Calculated properties

Within LDA, Cd3ZnSSe3 [R3m] (remark: doubtful: it includes the strain energy of another functional's geometry) is found to have a formation energy from the elements of -0.57 eV atom⁻¹.
Lu<sub>4</sub>Co<sub>3</sub>Ga<sub>16</sub> [P4/mmm] was studied in PBE, where its formation energy from the elements equals -0.47 eV atom⁻¹.
BaPbTi2O6 [P4/mmm] was studied in PBE (remark: doubtful: it includes the strain energy of another functional's geometry), where its formation energy from the elements equals -2.67 eV atom⁻¹.
Within r2SCAN, NbN [Fm-3m] is found to have a formation energy from the elements of -1.16 eV atom⁻¹. As measured, NbN (phase not stated) has a formation enthalpy of -1.225 eV/atom (298.15 K).
Within WC, In<sub>2</sub>GaSb<sub>3</sub> [Imm2] is found to have a formation energy from the elements of -0.09 eV atom⁻¹.
LuInSi<sub>2</sub>O<sub>7</sub> [C2] was studied in r2SCAN, where its formation energy from the elements equals -2.99 eV atom⁻¹.
Within PBE, La<sub>4</sub>NiCu<sub>2</sub>Bi<sub>8</sub> [I-42m] is found to have a formation energy from the elements of -0.59 eV atom⁻¹.
Within vdW-DF, Mg2Zn2Se3Te [Pm] is found to have a formation energy from the elements of -0.99 eV atom⁻¹.
Within PET-MAD-S 1.6 (machine-learned potential), ordered Si<sub>0.5</sub>Ge<sub>2.5</sub>N<sub>4</sub> [Pm] is found to have a formation energy from the elements of -0.37 eV atom⁻¹.
ScMgBiSb [P4/nmm] was studied in PET-OMat-S (machine-learned potential), where its formation energy from the elements equals -0.38 eV atom⁻¹.
Pb<sub>2</sub>SnTiSe<sub>6</sub> [Pmm2] was studied in r2SCAN+rVV10 (remark: doubtful: it includes the strain energy of another functional's geometry), where its formation energy from the elements equals -0.59 eV atom⁻¹.
Within PBE+D3, BaSb<sub>2</sub> [C2/m] (remark: doubtful: it includes the strain energy of another functional's geometry) is found to have a formation energy from the elements of -0.68 eV atom⁻¹.
RhPtCu3Al10 [Pm] was studied in PBE (remark: doubtful: it includes the strain energy of another functional's geometry), where its formation energy from the elements equals -0.29 eV atom⁻¹.
Within PBEsol, Cd4GeSiO8 [P3m1] is found to have a formation energy from the elements of -1.60 eV atom⁻¹.
PtNi<sub>3</sub>SiGe<sub>3</sub> [Pm] was studied in PBEsol, where its formation energy from the elements equals -0.45 eV atom⁻¹.
InGa2AlO6 [R3] was studied in LDA (remark: doubtful: it includes the strain energy of another functional's geometry), where its formation energy from the elements equals -2.38 eV atom⁻¹.
Nb2AsP [P-6m2] was studied in PBE (remark: doubtful: it includes the strain energy of another functional's geometry), where its formation energy from the elements equals -0.86 eV atom⁻¹.
Within PBE, CrCo<sub>3</sub> [R-3m] is found to have a formation energy from the elements of 0.11 eV atom⁻¹.
ReMoO<sub>6</sub> [P42<sub>1</sub>2] was studied in PBE (remark: doubtful: it includes the strain energy of another functional's geometry), where its formation energy from the elements equals -1.82 eV atom⁻¹.
MgGeSi<sub>2</sub>N<sub>4</sub> [I-4] was studied in vdW-DF, where its formation energy from the elements equals -0.75 eV atom⁻¹.
ordered In<sub>0.5</sub>Ga<sub>0.5</sub>Se [P4/mmm] was studied in MACE-MPA-0 (machine-learned potential), where its formation energy from the elements equals -0.42 eV atom⁻¹.
KMgBi [P4/nmm] was studied in PBEsol, where its formation energy from the elements equals -0.50 eV atom⁻¹.
SmVO4 [I41/amd] was studied in PBE+U, where its formation energy from the elements equals -3.19 eV atom⁻¹.
Within r2SCAN, ordered W<sub>0.75</sub>Mo<sub>0.25</sub>O<sub>3</sub> [P4] is found to have a formation energy from the elements of -2.24 eV atom⁻¹.